{"formula": "rhombohedral CaPr2Ni2", "sg": "R-3m", "xc": "r²SCAN", "remark": "4f moments left out; the magnetic order is undecided", "largest atomic magnetic moment [μ_B]": 0.15, "saturation magnetization [T]": 0.00, "magnitude of the spin polarization at the Fermi level [%]": 0.00, "magnetic energy difference ΔE = E_other − EFM (lowest-energy other order) [meV per magnetic atom]": -1}
{"formula": "monoclinic Fe2IrH6", "sg": "P21/c", "xc": "r²SCAN", "largest atomic magnetic moment [μ_B]": 2.66, "saturation magnetization [T]": 0.00, "magnitude of the spin polarization at the Fermi level [%]": 0.00, "magnetic energy difference ΔE = E_other − EFM (lowest-energy other order) [meV per magnetic atom]": -119}
{"formula": "Zn3NiO4", "sg": "Cm", "xc": "r²SCAN+U", "remark": "the magnetic order is undecided", "largest atomic magnetic moment [μ_B]": 1.66, "saturation magnetization [T]": 0.00, "magnetic energy difference ΔE = E_other − EFM (lowest-energy other order) [meV per magnetic atom]": -1}
{"formula": "triclinic Fe5NbO10", "sg": "P-1", "xc": "r²SCAN+U", "largest atomic magnetic moment [μ_B]": 3.94, "saturation magnetization [T]": 0.34, "magnetic energy difference ΔE = E_other − EFM (lowest-energy other order) [meV per magnetic atom]": -192}
{"formula": "orthorhombic CaNbO3", "sg": "Pnma", "xc": "HSE", "largest atomic magnetic moment [μ_B]": 0.42, "saturation magnetization [T]": 0.00}
{"formula": "tetragonal ZrNi2B2C", "sg": "P4/nmm", "xc": "r²SCAN", "remark": "the magnetic order is undecided", "largest atomic magnetic moment [μ_B]": 0.27, "saturation magnetization [T]": 0.00, "magnitude of the spin polarization at the Fermi level [%]": 0.00, "magnetic energy difference ΔE = E_other − EFM (lowest-energy other order) [meV per magnetic atom]": -1.2}
{"formula": "monoclinic BaNd2MnSeS4", "sg": "C2/m", "xc": "r²SCAN", "remark": "4f moments left out", "largest atomic magnetic moment [μ_B]": 4.00, "saturation magnetization [T]": 0.00, "magnetic energy difference ΔE = E_other − EFM (lowest-energy other order) [meV per magnetic atom]": -28}
{"formula": "TiNb3Al20", "sg": "P312", "xc": "r²SCAN", "largest atomic magnetic moment [μ_B]": 0.95, "saturation magnetization [T]": 0.07, "magnitude of the spin polarization at the Fermi level [%]": 26, "magnetic energy difference ΔE = E_other − EFM (lowest-energy other order) [meV per magnetic atom]": 8}